We ran GGA-PBEsol on Ga2PdMn(110) [P4/mmm, No. 123] (7.9 Å slab) and found that its average DOS within approximately ±0.2 eV of the Fermi level is 0.539 states/eV per atom, its spin polarization ratio near the Fermi energy is -15.83 % and its largest local spin magnetic moment μ_spin is 3.017 Bohr magnetons. We ran optB88-vdW on TaZrC2(010) [Pmmn, No. 59] (4.6 Å slab) and found that its average DOS within approximately ±0.2 eV of the Fermi level is 0.417 states/eV per atom. We ran GGA-PBEsol on Pt4Mo [I4/mmm, No. 139] and found that its average DOS within approximately ±0.2 eV of the Fermi level is 1.015 states/eV per atom. We ran r2SCAN meta-GGA on Cu4Pd5(110) [I4/mmm, No. 139] (11.4 Å slab) and found that its average DOS within approximately ±0.2 eV of the Fermi level is 0.704 states/eV per atom. When ZnNiRhHf(100) [I-4m2, No. 119] (4.0 Å slab) is calculated with AM05, the average DOS within approximately ±0.2 eV of the Fermi level is 0.681 states/eV per atom. We ran r2SCAN meta-GGA on a (10-10) film of Hf6CuTe2 (about 13 Å thick (on the ordered crystal's own axes)) and found that its average DOS within approximately ±0.2 eV of the Fermi level is 0.928 states/eV per atom. We ran r2SCAN meta-GGA on Mo5W4Ta(110) [P4/mmm, No. 123] (8.9 Å slab) (remark: doubtful) and found that its average DOS within approximately ±0.2 eV of the Fermi level is 0.667 states/eV per atom. When a (10-11) film of MgB2 (thickness t ≈ 11 Å) is calculated with DFT-LDA, the average DOS within approximately ±0.2 eV of the Fermi level is 0.272 states/eV per atom. When TiZrN [C2/m, No. 12] is calculated with rMS-RPBEl, the average DOS within approximately ±0.2 eV of the Fermi level is 0.802 states/eV per atom. We ran SOGGA on KRbN4 [C2/m, No. 12] and found that its average DOS within approximately ±0.2 eV of the Fermi level is 0.579 states/eV per atom. We ran MS1 on orthorhombic SnTi3 and found that its average DOS within approximately ±0.2 eV of the Fermi level is 0.912 states/eV per atom. When Ni4Rh(110) [I4/m, No. 87] (4.0 Å slab) is calculated with DFT-LDA, the average DOS within approximately ±0.2 eV of the Fermi level is 2.168 states/eV per atom, the spin polarization ratio near the Fermi energy is -58.63 % and the largest local spin magnetic moment μ_spin is 0.830 Bohr magnetons. We ran r2SCAN meta-GGA on Fe6Ge2P(10-10) [P-62m, No. 189] (16.4 Å slab) and found that its average DOS within approximately ±0.2 eV of the Fermi level is 0.490 states/eV per atom, its spin polarization ratio near the Fermi energy is -34.73 % and its largest local spin magnetic moment μ_spin is 2.880 Bohr magnetons. We ran vdW-DF3-opt2 on ZrPdSb2 [P4/nmm, No. 129] and found that its average DOS within approximately ±0.2 eV of the Fermi level is 0.400 states/eV per atom. When BiAuPd2(110) [Fm-3m, No. 225] (7.0 Å slab) is calculated with SCAN+rVV10, the average DOS within approximately ±0.2 eV of the Fermi level is 0.417 states/eV per atom. When NiZr2Si2(010) [C2/m, No. 12] (5.8 Å slab) is calculated with EV93, the average DOS within approximately ±0.2 eV of the Fermi level is 0.875 states/eV per atom. We ran r2SCAN meta-GGA on PtBa2(11-20) [R-3m, No. 166] (13.5 Å slab) and found that its average DOS within approximately ±0.2 eV of the Fermi level is 0.605 states/eV per atom. When a (101) film of Ru2EuAs2 (thickness t ≈ 8 Å) is calculated with GGA-PBEsol, the average DOS within approximately ±0.2 eV of the Fermi level is 1.415 states/eV per atom, the spin polarization ratio near the Fermi energy is 40.45 % and the largest local spin magnetic moment μ_spin is 6.755 Bohr magnetons. When GaZrSe(100) [P4/nmm, No. 129] (7.3 Å slab) is calculated with GGA-PBEsol (remark: doubtful), the average DOS within approximately ±0.2 eV of the Fermi level is 0.509 states/eV per atom. We ran GGA-PBEsol on NiCa2(001) [Cmcm, No. 63] (6.0 Å slab) and found that its average DOS within approximately ±0.2 eV of the Fermi level is 0.667 states/eV per atom. When a (010) film of Al2Cu (about 8 Å thick ({110} on the underlying cubic axes), with Ru for the outermost Cu) is calculated with r2SCAN meta-GGA (remark: doubtful), the average DOS within approximately ±0.2 eV of the Fermi level is 0.347 states/eV per atom. We ran HSE06 hybrid DFT on GaAu(11-20) [P6_3/mmc, No. 194] (9.6 Å slab) and found that its average DOS within approximately ±0.2 eV of the Fermi level is 0.334 states/eV per atom. We ran GGA-PBEsol on ZnAgNiLa2(001) [P2_1/m, No. 11] (6.9 Å slab) and found that its average DOS within approximately ±0.2 eV of the Fermi level is 0.922 states/eV per atom. When the (110) surface of YGe3 [Cmcm] (11.8 Å film) is calculated with HISS, the average DOS within approximately ±0.2 eV of the Fermi level is 0.322 states/eV per atom.